Simulation summary

Task: estimate the rVV10 result for Hg3InGa2Te3I3 (No. 157).
Answer: electron band mass 0.13 m_0

Task: estimate the r²SCAN-L result for Mg2Si3O8 (C2/m).
Answer: electron band mass 0.43 m_0

Task: estimate the r²SCAN result for BaCa3Au2O4Cl2 (Pm) (remark: doubtful).
Answer: electron band mass 0.64 m_0

Q: What does HSE give for ordered In0.6Al0.4As0.2Sb0.8 (No. 5)?
A: The electron band mass is 0.06 m_0.

Task: estimate the GGA-PBEsol result for Sb2Te2O7 (No. 12).
Answer: electron band mass 0.69 m_0

Q: What does SCAN+rVV10 give for Pt3Sn2SeS9 (No. 8)?
A: The electron band mass is 0.75 m_0.

Task: estimate the HLE16 result for SrCuO4 (P-1) (remark: doubtful).
Answer: electron band mass 3.08 m_0

Q: What does rev-vdW-DF2 give for BaGaAlTe4 (No. 125)?
A: The electron band mass is 0.27 m_0.

Q: What does r²SCAN give for pseudobrookite Sc2TiO5?
A: The electron band mass is 3.32 m_0.

Q: What does GGA-PBEsol give for ordered ZnS0.4Se0.2Te0.4 (No. 119)?
A: The electron band mass is 0.11 m_0.

Task: estimate the GFN1-xTB (tight binding) result for ordered Si1.5Ge0.5C3 (No. 8).
Answer: electron band mass 0.42 m_0

Q: What does HSE give for Cd2Ge2PAs3 (C2)?
A: The electron band mass is 0.05 m_0.

Q: What does GGA-PBEsol give for ZrSnGeSiO8 (No. 1)?
A: The electron band mass is 0.89 m_0.

Q: What does r²SCAN+SOC give for ordered Mg0.2Hg0.4Zn0.4Te (No. 160)?
A: The electron band mass is 0.05 m_0.

Q: What does MS-PBEl give for Pb3S2Br2 (C2/m)?
A: The electron band mass is 0.33 m_0.

Q: What does HISS give for InAlS3 (No. 36)?
A: The electron band mass is 0.39 m_0.

Task: estimate the BEEF-vdW result for Ge3SeTe2 (P3m1).
Answer: electron band mass 0.26 m_0

Task: estimate the r²SCAN result for Pb4SnSSe4 (No. 12) (remark: doubtful).
Answer: electron band mass 0.14 m_0

Task: estimate the r²SCAN result for Zr3Mn3Ir3Si2Ge (Imm2) (remark: doubtful).
Answer: electron band mass 1.94 m_0

Task: estimate the HSE12s result for NaB6C (Amm2).
Answer: electron band mass 0.34 m_0

Q: What does GGA-PBEsol give for Ba2MgS2I2 (I4/mmm)?
A: The electron band mass is 0.48 m_0.

Task: estimate the rVV10 result for an atomically thin sheet of Nb2Mo2O11 (No. 166) (1L).
Answer: electron band mass 0.61 m_0

Q: What does r²SCAN+SOC give for Ba4Bi2S (No. 139)?
A: The electron band mass is 0.27 m_0.

Q: What does LDA give for Sn3ZnO4 (Pm)?
A: The electron band mass is 0.35 m_0.